Simulation summary

Crystal	Symmetry	Case	experimental value	Theory	Result
TlVOF4	P4	-	-	r2SCAN	formation energy -2.70 eV per atom
KSr3SnSb	Pmc21	gap: G0W0, wavelength: 1064, thickness: 500	-	G0W0@r2SCAN	calculated band gap by G0W0 to which the spectrum is moved 0.65 eV; calculated band gap by G0W0 0.65 eV
MgI3(SCN)	Pmn21	-	-	HSE06	calculated least direct gap 1.47 eV
AgAlCl4	I-4	-	-	at 0 K, r2SCAN+rVV10	largest clamped Pockels coefficient r 4.10 pm/V; clamped n³r in the best direction 19.1 pm/V; largest clamped n³r over the permittivity along the field 4.13 pm/V
SrCaSi2N4	I-4	-	-	HSE06	calculated least direct gap 5.21 eV
KNaSb2S4	P2/c	-	-	r2SCAN+rVV10	net magnetic moment 0.00 μB per atom
CsMnAs	P4/nmm	-	-	r2SCAN+rVV10	density 5.16 g/cm³; energy above competing phases -134 meV/atom; cohesive energy 3.11 eV/atom
LiNb2O5	Cc	-	-	r2SCAN	density 4.96 g/cm³; cohesive energy 6.30 eV/atom; states at Fermi level 0.037 per eV per atom
Mg2Pd5Hg2Zn	P4/mmm	-	-	PBEsol, quasi-harmonic to first order	mean linear thermal expansion at 300 K by PBEsol 14.8 10⁻⁶/K; mean linear thermal expansion from 300 to 1000 K by PBEsol 15.4 10⁻⁶/K; mean Grüneisen parameter at 300 K by PBEsol 2.24; thermal pressure coefficient at 300 K by PBEsol 5.64 MPa/K
chalcopyrite ZnSnAs2	-	-	density = 5.53 g/cm³ (298 K, pycnometry)	r2SCAN	density 5.48 g/cm³; energy above competing phases -93 meV/atom; cohesive energy 2.86 eV/atom
Cs3AgO	P63/mmc	-	-	HSE06	formation energy -0.57 eV per atom
KCu3S2	C2/m	-	-	r2SCAN, of the electrons alone, at long wavelengths	birefringence 0.574
SmNbO4	P21/c	-	-	r2SCAN, at 300 K with vibrations	volume at 300 K with vibrations by r2SCAN 13.08 Å³ per atom
Ag2TaNbO6	P21	-	-	HSE06	calculated band gap 3.31 eV
TaH	P3121	-	-	PBEsol	calculated band gap 0.00 eV
TaCoSi	Pnma	-	-	r2SCAN+rVV10	field gradient Vzz at Ta -13.39 10²¹ V/m²; asymmetry η of the gradient at Ta 0.51; frequency of ¹⁸¹Ta's highest NQR line 213.96 MHz; quadrupole coupling of ¹⁸¹Ta 1025.99 MHz
Cs2NiSb2	Cmcm	-	-	r2SCAN+rVV10	formation energy -0.47 eV per atom
LaZn2Ga2	I4/mmm	-	-	r2SCAN	volume 19.5 Å³ per atom
PtRhSeBr5	P-1	-	-	r2SCAN+rVV10	volume 25.8 Å³ per atom
WOCl3	Imm2	-	-	derived from perturbation theory for the dielectric response (r2SCAN)	largest principal refractive index 2.33; largest principal Born charge of W 9.43 e
SrInPO4	Pnma	-	-	r2SCAN+rVV10	volume 14.5 Å³ per atom
TiTaH3	Cmme	-	-	r2SCAN	formation energy -0.33 eV per atom
MgPt2Al4	R-3m	-	-	r2SCAN, from the optical spectrum	plasma energy of the free electrons 6.88 eV
Mo2MnRh3	P4/mmm	-	-	r2SCAN	spin polarisation of the current, negative for the minority spin 0.0 %; lowest plasma frequency of any direction 4.12 eV; highest plasma frequency of any direction 6.01 eV; resistivity times mean free path 9.1 10⁻¹⁶ Ω m²; resistivity times mean free path, along the best axis 7.8 10⁻¹⁶ Ω m²; resistivity times mean free path, along the worst axis 13.9 10⁻¹⁶ Ω m²